crystal & symmetry & system & functional & remark & vacuum work function [eV] \\
\hline
Sc2N & I41/amd & (001) surface, 11.8 Å film & DFT-r2SCAN & - & 2.80 \\
Ir2MnTe6 & C2/m & (010) surface, 5.9 Å film & DFT-r2SCAN & - & 4.92 \\
Y$_{3}$Sc$_{7}$ (100) surface & C2/m & 8.3 Å thick film & DFT-HSE06 & - & 3.14 \\
FeCo$_{5}$ (010) surface & Cmmm & 5.3 Å thick film & DFT-r2SCAN & - & 4.46 \\
Au$_{8}$Ag$_{3}$ (100) surface & C2/m & 8.8 Å thick film & DFT-r2SCAN & - & 4.89 \\
RuPd2NiGe2 & P42/nmc & (001) surface, 6.4 Å film & DFT-HSE06 & - & 4.69 \\
Ti$_{5}$In$_{6}$ (001) surface & Immm & 19.8 Å thick film & OFR2 & - & 3.90 \\
TiMo (100) surface & Pmmn & 4.4 Å thick film & HISS & - & 4.56 \\
Ti$_{3}$RuZn$_{2}$ (110) surface & P4/mmm & 10.9 Å thick film & DFT (LDA) & - & 4.59 \\
TaSiP & - & film, in (100) orientation,, around 8 Å in thickness, indices relative to the ordered structure's axes, outermost Ta exchanged for V & DFT (LDA) & doubtful & 5.16 \\
WSSe & - & $\mathrm{Sb_{W}}$ center (next to 4 S and 2 Se) in a sheet, doped with 12.5% antimony & DFT-r2SCAN & - & 5.24 \\
MoReS$_{3}$Se & Cm & ultrathin sheet, layer count 3 & optPBE-vdW & doubtful & 4.37 \\
Ba$_{3}$Pd$_{3}$Cu & - & film, in (001) orientation,, around 15 Å in thickness, indices relative to the ordered structure's axes, outermost Pd exchanged for Rh & DFT-PBEsol & - & 2.63 \\
Y3RhNi & P21/m & (010) surface, 7.9 Å film & HISS & - & 2.97 \\
KAu$_{3}$Sn$_{3}$ (010) surface & Pmmn & 11.5 Å thick film & DFT-HSE06 & - & 4.04 \\
YScRhPt & P4mm & (110) surface, 9.4 Å film & EV93 & - & 3.11 \\